Simulation summary

stepped Si(001)-2x1:H surface, SB steps, no rebonding at the edge, reaction Ge2H6(g) + H* → GeH3* + GeH4(g) (exchange with a surface group; the molecule's Ge atom gives one of its own H atoms to the leaving group, and takes the surface's) at a surface Si atom at a step's edge, surface supercell of 4.73 nm²
functional: transition-state theory on r2SCAN+rVV10
remark: not checked against measurements
log10 of the rate constant of crossing the barrier in s⁻¹ (from the adsorbed state, 800 °C): 6.3